First-principles data

r²SCAN with spin–orbit coupling predicts that IrSiSe in P2_1/c has a spin splitting ΔEVB of 0.00 meV, a coefficient α of the SOC-induced valence-band spin splitting of 0.00 eV Å, a spin-splitting energy ΔE (CB) of 0.00 meV and a conduction band spin splitting parameter αc of 0.00 eV Å.

r²SCAN with spin–orbit coupling gives C3H7MgNO7 in P2_12_12_1 a spin splitting ΔEVB of 0.00 meV and a spin-splitting energy ΔE (CB) of 1 meV.

r²SCAN with spin–orbit coupling predicts that LiPbYF6 in P-31c has a spin splitting ΔEVB of 0.00 meV, a coefficient α of the SOC-induced valence-band spin splitting of 0.00 eV Å, a spin-splitting energy ΔE (CB) of 0.00 meV and a conduction band spin splitting parameter αc of 0.00 eV Å.

r²SCAN with spin–orbit coupling gives Bi2InRhO6 in P2_1/c a spin splitting ΔEVB of 0.00 meV, a coefficient α of the SOC-induced valence-band spin splitting of 0.00 eV Å, a spin-splitting energy ΔE (CB) of 0.00 meV and a conduction band spin splitting parameter αc of 0.00 eV Å.

r²SCAN with spin–orbit coupling gives Bi2GeO5 in Cmc21 a spin splitting ΔEVB of 1 meV, a coefficient α of the SOC-induced valence-band spin splitting of 0.09 eV Å, a spin-splitting energy ΔE (CB) of 4 meV and a conduction band spin splitting parameter αc of 0.16 eV Å.

r²SCAN with spin–orbit coupling predicts that Lu2ZnO4 in C2/m has a spin splitting ΔEVB of 0.00 meV, a coefficient α of the SOC-induced valence-band spin splitting of 0.00 eV Å, a spin-splitting energy ΔE (CB) of 0.00 meV and a conduction band spin splitting parameter αc of 0.00 eV Å.

r²SCAN with spin–orbit coupling gives ZnTaO3 in P-1 a spin splitting ΔEVB of 0.00 meV, a coefficient α of the SOC-induced valence-band spin splitting of 0.00 eV Å, a spin-splitting energy ΔE (CB) of 0.00 meV and a conduction band spin splitting parameter αc of 0.00 eV Å.

r²SCAN with spin–orbit coupling gives K7BaLu2B15O30 in R32 a spin splitting ΔEVB of 9 meV, a coefficient α of the SOC-induced valence-band spin splitting of 0.09 eV Å and a spin-splitting energy ΔE (CB) of 0.00 meV.